| Formula | Case | Theory | Remark | Result |
|---|---|---|---|---|
| gaseous TiClI⁻ | quartet, anion of: chloroiodotitanium | ωB97M-V//ωB97X-D3(BJ) | a ground state's spin is unsure | electronic energy of the doublet relative to the quartet -0.04 eV |
| a free-standing (110) film of 8 cation layers cut from tetragonal (P42/nmc) Hf0.5Zr0.5O2 | indexed on a 3.6 × 3.6 × 5.2 Å cell, Hf and Zr in alternate planes, bare | r²SCAN on r²SCAN+rVV10 geometries | not checked against measurements | energy of the crystal that it was cut from relative to the bulk monoclinic (P21/c) phase 114.1 meV per cation |
| Ge | substitutional Ir dopant, net spin 0 μB at charge +1 and 1 μB at charge 0 | r2SCAN | such energies were too low in their lab check | vertical emission energy if radiative (electron capture at charge +1) 0.29 eV; vertical photoionization energy (electron release from charge 0) 0.33 eV; vertical emission energy if radiative (hole capture at charge 0) 0.12 eV; vertical photoionization energy (hole release from charge +1) 0.16 eV |
| single Pt atom on Se-deficient freestanding monolayer 1H-WSe₂, one Se atom removed from the top surface | where it lands from above, in a periodic sheet of 80 atoms | r²SCAN+rVV10 | - | highest filled level relative to the vacuum (on the atom's side) -5.26 eV; lowest empty level relative to the vacuum (on the atom's side) -3.81 eV |
| bare Cu(111) | surface Cu atom (bonded to 9 Cu, and to S of the adsorbate; 0.1 Å above the adsorbate-free surface's top heavy atom; one of 3 alike) beside intact adsorbed SH, coverage 1.14 per nm² | PBEsol ΔSCF on r²SCAN+rVV10 geometries | - | core-level Cu 2p3/2 binding energy (from the Fermi level, calibrated to one measured line) 932.76 eV; core-level Cu 2p3/2 binding-energy shift (relative to the substrate's own line) -0.05 eV |
| N vacancy near the Si₃N₄/GaN interface, polar faces of GaN | 6.0 Å into the GaN from interface 2, the N face, (000-1), of GaN against Si3N4, total charge +2, reaction: H in the N vacancy → the vacancy + H on a nearby anion | HISS | one path at one site in one model; the products have a lower arrangement; not checked against measurements | reverse barrier 1.38 eV; reaction energy (final less initial state) 1.25 eV |
| Zn at the Σ11 (113)[1-10] symmetric tilt grain boundary in fcc Ir | most stable site, one solute atom per 0.86 nm² | r2SCAN | - | shortest Zn-Ir distance from the solute 2.55 Å; Bader charge of the Zn solute 0.67 e; Voronoi volume of the Zn solute 14.7 Å³ |
| amorphous InGaZnO₄ (a-InGaZnO₄) | O atom (bonded to 1 Ga and 2 Zn; 3.41 Å from the defect) at interstitial H (charge +1; as a hydroxyl; nearest metals Zn at 2.3 Å, Ga at 2.5 Å, Zn at 2.6 Å, Ga at 2.7 Å and Zn at 3.4 Å) | HSE06 on r²SCAN geometries | such values missed their lab check; a learned potential made the glass | quadrupole coupling C_Q of ¹⁷O 5.30 MHz |
| gas-phase dissociative electron attachment e⁻ + GeCl(NMe2)2 → GeCl(NMe2)⁻ + NMe2 | - | r²SCAN-D4//ωB97X-D3(BJ) | not checked against measurements | thermochemical threshold energy at 0 K 0.28 eV |
| silanol-terminated SiO₂ (α-cristobalite, (101) face) with 4.9 single ≡Si–OH sites per nm² | surface O atom (bonded to Si, and to Hf of the adsorbate; level with the adsorbate-free surface's top heavy atom; one of 2 alike) beside the adsorbed product of the step O-H* + O-Hf(NEtMe)3* → (O)2Hf(NEtMe)2* + HNEtMe (earlier: Hf(NEtMe)4 binds at O-H and loses NEtMe as HNEtMe), coverage 0.61 per nm² | PBEsol ΔSCF on r²SCAN+rVV10 geometries | its lab check passed, but had no case like this; the product may have lower forms | core-level O 1s binding energy (from the vacuum level of the adsorbate-free surface, calibrated to one measured line) 537.00 eV; core-level O 1s binding-energy shift (relative to the substrate's own line) -0.94 eV |
| amorphous Si₃N₄, surface groups: 4.3 NH₂/nm² + 4.3 NH/nm² | reaction [C2H3O2]* + Mo(NMe2)4 → NMe2* + [C2H3O2]Mo(NMe2)3 (Mo(NMe2)4 = tetrakis(dimethylamido)molybdenum) at a full inhibitor layer of acetic acid (bound by AcOH + NH2* → C2H3O2* + NH3; 4.3 per nm²), less one molecule per cell,, 1.16 nm² cell | r²SCAN+rVV10 | not checked against measurements; its edge-sharing tetrahedra may be unusually reactive; one patch of a glass that a learned potential made; the slab has a lower form | reaction energy (from the separated reactants to the adsorbed products) -1.25 eV; reaction energy (from the separated reactants to the separated products) -0.42 eV |
| non-crystalline In–Ga–Zn oxide with [In]:[Ga]:[Zn] = 1:1:2 | H that isn't a hydroxyl's at an O vacancy holding one H (charge 0; with one electron trapped on metals) | HSE06 on r²SCAN geometries | not checked against measurements; a learned potential made the glass; such forms are almost never the stable ones; most sites may ionize in a larger cell | isotropic ¹H hyperfine coupling (mean over 12 sites) 25 MHz; isotropic ¹H hyperfine coupling (lowest of 12 sites) 3 MHz; isotropic ¹H hyperfine coupling (highest of 12 sites) 114 MHz; scatter (1σ) of the isotropic ¹H hyperfine coupling (over 12 sites) 32 MHz |